First-principles data

## (10-10) Sr₃AuIn₃Ge₂ surface (P-62m), 13.0 Å film
r²SCAN results
surface energy: 0.8 J/m²